{"compound": "HCl adsorbed on AlN(10-10), with one F on each top Al and one H on each top N", "system": "coverage 1.08 per nm², intact", "method": "rev-vdW-DF2//r2SCAN+rVV10", "remark": "not checked against measurements", "energy of adsorption, negative when adsorption is favorable [eV]": -0.37}
{"compound": "second intermediate in the aqueous cleavage of the Si-O bond of SiF3-OPO(OH)2 (a cluster model of phosphosilicate glass) by HF with H3O⁺", "system": "3 further explicit waters, etchant at 1 mol/L, its parts already together, associative path; at this point: adduct", "method": "ωB97M-V/SMD//B3LYP-D4", "WBI(Si–O_leaving)": 0.47, "IAO atomic charge at the Si centre [e]": 2.00, "IAO partial charge of the leaving oxygen atom [e]": -0.96}
{"compound": "silicon carbide", "space_group": "P6₃mc, #186", "system": "substitutional Ge on the Si site at the (4,4) quadruple Shockley stacking fault on the (0001) plane, 4H, Zhdanov symbol read toward the Si-face, q = 0, referenced to its hexagonal site in bulk", "method": "HSE06 on r2SCAN geometries (VASP)", "remark": "not checked against measurements", "E_site (hexagonal stacking, 0.9 Å from the fault midplane toward the anion face) [eV]": 0.000, "site energy ΔE in a cubic stacking environment, 1.6 Å from the centre of the planar defect towards the cation-terminated face [eV]": 0.030}
{"compound": "Cl at the [11̄0] Σ11 (113) symmetric tilt grain boundary in bcc Mo", "system": "lowest-energy interstitial site, one solute atom per 0.99 nm²", "method": "r2SCAN", "remark": "this method missed its lab check", "segregation energy ΔE_seg from a bulk Mo substitutional site (negative if bound) [eV]": -2.59}
{"compound": "gaseous GeI2", "system": "name: diiodogermylene", "method": "ωB97M-V without VV10//ωB97X-D3(BJ)", "remark": "not checked against measurements", "electronic contribution to the mean static polarizability [Å3]": 16.0}
{"compound": "CH3C(CH2)O adsorbed on Ru(10-15)", "method": "optB88-vdW//rev-vdW-DF2", "remark": "the same calculation in rev-vdW-DF2 missed its lab check", "ΔE_form with CH₄, H₂O and H₂ gases as the energy reference [eV]": 1.18}
{"compound": "the gas-phase oxidative addition CuCl + CH3CH2I → Cu(C2H5)ClI", "method": "CCSD(T)//ωB97X-D3(BJ)", "remark": "the same calculation in ωB97M-V missed its lab check on transition metals' reaction enthalpies; a large T1 diagnostic; a species has a lower, rearranged form; a species is a high-lying triplet, not what would really form", "molar reaction enthalpy ΔrH at T = 298 K [kJ/mol]": 69.3}
{"compound": "gallium-doped Hf₀.₅Zr₀.₅O₂ in the polar Pca2_1 phase, Ga on 6.25% of cation sites with compensating V_O on 1.56% of O sites", "system": "(111) film, in-plane biaxial strain -1%, a single quasi-random Hf₁₅Zr₁₅Ga₂O₆₃ configuration, best (lowest) unconstrained path found for reversing P in 32 f.u.", "method": "PBEsol", "remark": "not checked against measurements", "energy barrier to polarisation reversal, ΔEb [meV per formula unit]": 22.2}
{"compound": "bilayer ZrSe₂ (antiparallel, midway between AbC AcB and AbC BaC)", "system": "biaxial strain of +4%, stacking sequence read from the bottom up, capital letters denote anions", "method": "LDA", "remark": "not checked against measurements", "total energy relative to the AbC AcB stacking [meV per unit cell]": 12.95, "interlayer gap Δz between the interfacial atomic planes [Å]": 3.029}
{"compound": "hcp Ru(0001) / D513 Pd2Al3(11-20) junction", "system": "bottom-to-top order, commensurate at 12:2 surface unit cells, ≤2.4% strain, close-packed directions aligned", "method": "PBEsol + Landauer transport", "remark": "the same calculation in r2SCAN missed its lab check on sharp joins of pure metals; an idealized interface", "resistance–area product (RA) [fΩ m²]": 2.36, "average electron reflection coefficient, incident from the bottom Ru [%]": 83.2, "average reflection probability of electrons arriving from the overlying Pd₂Al₃ [%]": 49.5, "area-normalised Landauer conductance, G/A [×10¹⁵ S/m²]": 0.2813}
{"compound": "NiHfGe", "space_group": "Pnma, #62", "system": "crystal structure from r2SCAN, cell edges b, a, c in order of increasing length", "method": "r2SCAN with spin–orbit coupling", "a-axis ρ₀λ figure of merit in the constant-mean-free-path approximation [×10⁻¹⁶ Ω m²]": 179, "resistivity–mean free path product for transport along b, constant-λ approximation [×10⁻¹⁶ Ω m²]": 86.3, "resistivity–mean free path product for transport along c, constant-λ approximation [×10⁻¹⁶ Ω m²]": 126, "resistivity-mean free path product ρλ in the constant-λ approximation (from the orientationally averaged conductivity) [×10⁻¹⁶ Ω m²]": 119}
{"compound": "LaPt2B", "space_group": "P6222", "system": "r2SCAN structure", "method": "r2SCAN + Boltzmann transport with a constant mean free path", "remark": "this method missed its lab check", "single-band carrier concentration at 295 K from the absolute value of the mean RH [×10²² cm⁻³]": 1.01, "Hall mobility per nm of mean free path at 295 K [cm² V⁻¹ s⁻¹]": 2.09}